crystal	symmetry	case	functional	remark	result
rearranged bare-surface C54-TiSi2(001) with 7.7 Br atoms per nm² adsorbed	-	reaction 1/2 Br2(g) → Br(surface), cell area 1.57 nm²	r2SCAN+rVV10	not checked against measurements; a rebuilt layer, which a real surface needn't reach	average reaction energy from zero to this coverage -2.12 eV; average reaction energy from 5.1 per nm² to this coverage -1.37 eV
(V_O + F) complex near the SiO2/4H-SiC interface, polar faces	-	2.6 Å from interface 1 on the amorphous SiO2 side, Si-face (0001) 4H-SiC/SiO2 interface	r2SCAN meta-GGA	one site in one model; the passivant doesn't stay bonded at the defect; a nearby site is lower; a lower state of another sort isn't counted; not checked against measurements	binding energy (positive if bound) relative to interstitial F 3.2 Å into the amorphous SiO2 (Fermi level at mid-gap of 4H-SiC) 2.75 eV
ScF3(100) at its sixfold site	-	reaction Sc* + F* + CH3OH(g) → Sc(OCH3)* + HF(g) at a top Sc atom (originally bonded to 6 F), 1.62 nm² cell	rev-vdW-DF2//r2SCAN+rVV10	not checked against measurements	energy change on ligand uptake 0.34 eV
ZrN	Fm-3m	dissolved Fe, rich limits set by the pure elements or spontaneous vacancies, ignoring other compounds	r2SCAN meta-GGA	not checked against measurements	activation energy for interstitial diffusion at equilibrium under Zr-rich conditions, referenced to the most stable site 4.01 eV; activation energy for interstitial diffusion at equilibrium under N-rich conditions, referenced to the most stable site 6.10 eV
hydroxylated α-Al2O3(0001), with 15.3 bridging OH per nm²	-	those unreacted O-H bonds that were held in place (13 per cell) around the step O-H* + (O)2HfCl2* → (O)3HfCl* + HCl (earlier: HfCl4 binds at O-H and loses Cl as HCl, then the grafted group loses Cl as HCl to another O-H), 1.4 nm² cell	finite-field PBEsol	not checked against measurements; the product may have lower forms; each bond is taken as a local mode	total stretching-mode intensity IIR after the reaction step (surface-normal field) 94 km/mol
Rh	Fm-3m	triangular 10-atom Rh island on the (111) surface, unreconstructed, one layer high on the crystal's own sites, 6×6 cell, bounded by B steps (triangular microfacets)	DFT (PBEsol)	-	electron work function 4.83 eV
4H-carborundum	-	platinum in an interstitial position, 4H structure with 1e20 cm⁻³ charge-neutral defects	PBEsol (partly with r2SCAN force constants) + T-matrix and Boltzmann transport	the same calculation in r2SCAN missed its lab check; from a small supercell, whose images affect the defect strongly	mean inverse phonon lifetime at 2 THz from defect-induced force-constant changes alone 1.1 ns⁻¹; mean inverse phonon lifetime at 3 THz from defect-induced force-constant changes alone 9.0 ns⁻¹; mean inverse phonon lifetime at 4 THz from defect-induced force-constant changes alone 70 ns⁻¹; mean inverse phonon lifetime at 6 THz from defect-induced force-constant changes alone 150 ns⁻¹; mean inverse phonon lifetime at 8 THz from defect-induced force-constant changes alone 160 ns⁻¹; mean inverse phonon lifetime at 12 THz from defect-induced force-constant changes alone 140 ns⁻¹
amorphous multicomponent oxide with In, Ga and Zn cations in a mole ratio of 1:3:6	-	Zn atom (neighbours O at 1.90, 1.96 and 1.98 Å; nearest metal Zn at 2.69 Å; 1.9 Å from the defect) at an O vacancy holding one H (charge 0; as H on metal; the missing O was bonded to 1 Ga and 3 Zn; nearest metals Zn at 1.5 Å, Zn at 1.9 Å, Zn at 2.3 Å, Ga at 2.5 Å and In at 3.6 Å)	HSE06 on r2SCAN geometries	a learned potential made the glass; it may ionize in a larger cell; this form is never the stable one in HSE06	s-projected atomic spin population (PAW sphere) 0.057 electrons; p spin population ρp inside the atom's PAW sphere 0.060 electrons; d-orbital spin population in the atom's PAW sphere 0.013 electrons